DFT results

compound & symmetry & system & theory & remark & A$_{iso}$(⁷⁵As) [MHz] & ⁷⁵As anisotropic hyperfine constant b (A∥ = a + 2b) [MHz] \\
\hline
zinc-blende GaAs & F-43m & Si on As's site next to Si on As's site, charge -1, spin 1/2, about C2v symmetry, nucleus: As with 4 Ga at 2.45 to 2.49 Å, 4.01 Å from the atom with the most spin, mean of 2 alike & HSE06 & probably depends on the cell's size; the isotropic part lacks core polarization; in a test radical the isotropic part was over 25% off the all-electron value & 19.8 & 19.7 \\